1. Al3CuY3Ge2 (P31m, trigonal), neutral missing Al atom (VAl), cell size N_atoms = 27: HISS density of states within about 0.4 eV of the Fermi level 0.341 states/eV per atom
2. GaAgSc (P6_3/mmc, hexagonal): GGA-PBEsol density of states within about 0.4 eV of the Fermi level 0.677 states/eV per atom
3. La8Ge5Te (I-4, tetragonal), neutral missing La atom (VLa) (9-fold site), 28-atom cell, chemical potentials of the pure elements: GGA-PBEsol formation energy 2.3 eV
4. Zr8Pt2InGa5 (I4/mmm): r2SCAN meta-GGA (remark: doubtful: the cells may differ in a second way, such as a distortion that only some of them made, so their differences needn't come from the stated change) density of states within about 0.4 eV of the Fermi level 0.630 states/eV per atom, energy of mixing from Zr4PtIn3 and Zr4PtGa3 in the P4/mmm structure 6.040 meV/atom